Calculated properties

crystal; symmetry; theory; plasma frequency [eV]; rms Fermi velocity [×10⁵ m/s]; resistivity times mean free path [×10⁻¹⁶ Ω m²]; lowest plasma frequency [eV]; highest plasma frequency [eV]; resistivity times mean free path along best axis [×10⁻¹⁶ Ω m²]
Pt1 Ta1 Ti2; #40; DFT (r2SCAN); 3.32; 3.12; 14.7; 3.15; 3.56; 12.6